Q: What does r²SCAN give for ErMnC2 (space group Amm2)?
A: The E_f is -0.4 eV atom⁻¹.

Q: What does r2SCAN+U give for KFeO2 (space group C222)?
A: The magnetic moment per atom is 0.0 μ_B/atom.

Q: What does r2SCAN+rVV10 give for Ba2FeAs2 (space group Ibam)?
A: The E_f is -1.0 eV atom⁻¹.

Q: What does r²SCAN give for NaTaO₃ (space group Im3̄)?
A: The theoretical density is 7.09 g/cm^3, the ΔE vs. competing phases is -52 meV per atom and the E_coh is 6.41 eV atom⁻¹.
Experimentally, NaTaO3 (perovskite type, Pnma) has a density of 7.119 g/cm³ (X-ray cell volume).